Computed values

| Formula | Case | Theory | Remark | Adsorption energy (negative if bound) [eV] |
|---|---|---|---|---|
| HF on Si(111) whose top Si atoms each carry one H | adsorbed without dissociation, 0.87/nm² | ωB97M-V//r2SCAN+rVV10 | not checked against measurements | -0.11 |